DFT results

disordered RuO2/Ru(0001) with 3.8 OH nm⁻², a stand-in for ruthenium's native oxide, full inhibitor layer of bis(dimethylamino)dimethylsilane (bound by SiMe2(NMe2)2 + H* → SiC4H12N* + C2H7N), surface cell area 1.57 nm², 1.9 molecules nm⁻² by r2SCAN+rVV10 (remark: its electronic state is in doubt; one patch of a glass that a learned potential made) → work function (WF) 4.48 eV